Task: estimate the r2SCAN meta-GGA result for the Σ29 (520)[001] symmetric tilt grain boundary in bcc Mo.
Answer: d_min(Mo-Mo) 2.49 Å

Q: What does r2SCAN meta-GGA give for the Mo-decorated (10-13)[1-210] symmetric tilt grain boundary in hcp Ru (on Ru sites, solute coverage 4.5 atoms/nm²)?
A: The d_min(Mo-Mo) is 2.70 Å, the minimum Mo-Ru internuclear distance is 2.75 Å, the Mo solute Bader net charge is 0.70 e and the solute-induced expansion normal to the boundary (relative to the clean boundary) is 0.04 Å.

Task: estimate the r2SCAN meta-GGA result for the (0001) twin boundary of MoP with the WC structure.
Answer: d_min(Mo-Mo) 3.18 Å, minimum Mo-P internuclear distance 2.44 Å and d_min(P-P) 3.17 Å

Q: What does r2SCAN meta-GGA give for the (112)[1-10] symmetric tilt grain boundary in C11b MoSi2?
A: The d_min(Mo-Mo) is 3.16 Å, the minimum Mo-Si internuclear distance is 2.44 Å and the d_min(Si-Si) is 2.26 Å.

Task: estimate the rev-vdW-DF2 result for orthorhombic Mo4P3 [Pnma, no. 62].
Answer: nearest-neighbor Mo-Mo distance 2.821 Å, shortest molybdenum-phosphorus distance 2.381 Å and nearest-neighbor P-P distance 3.131 Å